Relaxed structures from a DFT study of O3 adsorbed on bare InAs(110)

They can include metastable forms and reference structures, such as a clean host or a free molecule. Learned potentials proposed many of the starting structures, and made any amorphous part.

A slab (As30In30O3), relaxed in r2SCAN+rVV10 with the first 24 atoms held:
63
Lattice="12.9027 0 0 0 12.1648 0 0 0 26" pbc="T T F"
As 2.15 1.718 5.001
As 6.451 1.719 5
As 10.752 1.718 5.001
As 2.151 7.801 5
As 6.451 7.801 5
As 10.752 7.801 5
In 0 0.429 5.724
In 4.301 0.43 5.723
In 8.601 0.43 5.723
In 0 6.512 5.723
In 4.301 6.512 5.723
In 8.602 6.512 5.723
In 2.15 3.001 7.326
In 6.451 3 7.326
In 10.753 3.001 7.326
In 2.151 9.083 7.326
In 6.451 9.083 7.326
In 10.752 9.083 7.326
As 0 4.536 7.421
As 4.301 4.535 7.42
As 8.602 4.535 7.42
As 0 10.617 7.421
As 4.301 10.618 7.421
As 8.602 10.618 7.421
In 4.319 0.05 9.524
As 2.143 7.587 9.529
In 12.898 0.014 9.568
As 2.148 1.573 9.573
As 6.474 1.572 9.569
As 10.748 1.56 9.569
In 8.588 6.032 9.593
In 4.319 6.068 9.567
In 12.878 6.069 9.565
As 6.463 7.614 9.563
As 10.73 7.612 9.568
In 8.605 12.159 9.574
In 2.195 9.238 11.591
As 4.343 10.683 11.611
As 0.015 4.511 11.706
As 4.312 4.513 11.719
As 8.6 10.627 11.727
As 12.888 10.649 11.72
In 10.737 2.98 11.832
As 8.556 4.485 11.751
In 6.436 9.111 11.762
In 10.75 9.104 11.77
In 2.173 2.935 11.877
In 6.405 2.875 11.905
In 4.605 6.436 13.432
In 8.619 6.501 13.393
In 12.705 6.46 13.392
In 0.013 0.43 13.481
In 8.548 0.414 13.479
As 2.213 7.598 13.72
In 4.176 0.038 13.751
As 10.725 1.694 14.148
As 6.335 1.563 14.202
As 2.155 1.701 14.174
As 6.557 7.908 14.166
As 10.713 7.872 14.156
O 2.388 10.192 14.638
O 3.762 10.465 14.943
O 2.102 8.853 15.078

A slab (As30In30O3), relaxed in r2SCAN+rVV10 with the first 24 atoms held:
63
Lattice="12.9027 0 0 0 12.1648 0 0 0 26" pbc="T T F"
As 2.15 1.718 5.001
As 6.451 1.719 5
As 10.752 1.718 5.001
As 2.151 7.801 5
As 6.451 7.801 5
As 10.752 7.801 5
In 0 0.429 5.724
In 4.301 0.43 5.723
In 8.601 0.43 5.723
In 0 6.512 5.723
In 4.301 6.512 5.723
In 8.602 6.512 5.723
In 2.15 3.001 7.326
In 6.451 3 7.326
In 10.753 3.001 7.326
In 2.151 9.083 7.326
In 6.451 9.083 7.326
In 10.752 9.083 7.326
As 0 4.536 7.421
As 4.301 4.535 7.42
As 8.602 4.535 7.42
As 0 10.617 7.421
As 4.301 10.618 7.421
As 8.602 10.618 7.421
As 2.153 1.488 9.504
In 0.018 6.158 9.515
As 10.725 7.624 9.543
In 12.874 12.158 9.548
As 6.47 1.556 9.579
As 10.745 1.554 9.568
In 8.588 6.047 9.587
In 4.301 6.059 9.588
As 6.452 7.627 9.572
As 2.188 7.676 9.608
In 4.346 12.157 9.571
In 8.604 12.153 9.569
In 2.03 3.022 11.618
As 12.842 4.616 11.642
As 12.895 10.585 11.642
As 4.278 4.449 11.712
As 8.576 4.499 11.741
As 8.62 10.604 11.71
As 4.319 10.703 11.745
In 10.764 3.008 11.804
In 6.424 9.102 11.8
In 10.748 9.05 11.783
In 6.445 2.915 11.88
In 2.192 9.15 11.897
In 8.795 0.396 13.411
In 0.003 6.535 13.401
In 4.276 6.457 13.38
In 8.589 6.515 13.397
In 0.115 0.239 13.476
In 4.617 0.157 13.808
As 10.933 1.713 14.146
As 6.417 7.777 14.101
As 10.741 7.805 14.123
O 1.946 11.352 14.091
As 6.692 1.684 14.237
As 1.803 2.332 14.191
As 2.164 7.769 14.163
O 3.405 1.803 14.433
O 2.954 11.518 14.97

A slab (As30In30O3), relaxed in r2SCAN+rVV10 with the first 24 atoms held:
63
Lattice="12.9027 0 0 0 12.1648 0 0 0 26" pbc="T T F"
As 2.15 1.718 5.001
As 6.451 1.719 5
As 10.752 1.718 5.001
As 2.151 7.801 5
As 6.451 7.801 5
As 10.752 7.801 5
In 0 0.429 5.724
In 4.301 0.43 5.723
In 8.601 0.43 5.723
In 0 6.512 5.723
In 4.301 6.512 5.723
In 8.602 6.512 5.723
In 2.15 3.001 7.326
In 6.451 3 7.326
In 10.753 3.001 7.326
In 2.151 9.083 7.326
In 6.451 9.083 7.326
In 10.752 9.083 7.326
As 0 4.536 7.421
As 4.301 4.535 7.42
As 8.602 4.535 7.42
As 0 10.617 7.421
As 4.301 10.618 7.421
As 8.602 10.618 7.421
In 4.311 0.037 9.528
As 10.745 1.47 9.514
In 0.029 6.094 9.541
As 2.155 1.579 9.586
As 6.446 1.594 9.576
In 4.304 6.083 9.566
In 8.598 6.081 9.563
As 2.163 7.645 9.59
As 6.457 7.634 9.565
As 10.759 7.629 9.577
In 0.041 12.126 9.601
In 8.56 12.161 9.553
As 12.842 4.354 11.548
As 4.275 10.619 11.604
In 10.667 2.891 11.73
As 8.578 4.53 11.708
As 8.57 10.653 11.709
In 2.234 3.03 11.848
In 6.376 3.053 11.823
As 4.295 4.691 11.791
In 6.423 9.115 11.785
In 10.71 9.136 11.781
As 12.901 10.606 11.789
In 2.107 9.028 11.902
O 1.315 7.186 12.928
In 12.299 6.254 13.138
In 4.297 0.352 13.364
In -0.001 0.469 13.436
In 8.56 0.458 13.417
In 8.522 6.518 13.384
In 4.391 6.614 13.677
O 3.261 8.89 13.76
As 2.186 1.704 14.138
As 6.396 1.721 14.126
As 10.723 1.74 14.119
As 10.631 7.854 14.14
As 6.534 7.941 14.175
As 1.918 6.864 14.617
O 2.397 8.583 14.91
